With PBEsol at r²SCAN's lattice, we obtain for B on Al's site next to interstitial N in wurtzite AlN (P63mc) (charge +2, Cs symmetry) a mean distance from B to 3 N neighbours (for the defect's B) of 1.462 Å and a mean distance from N to 2 N neighbours (for the defect's N) of 1.407 Å.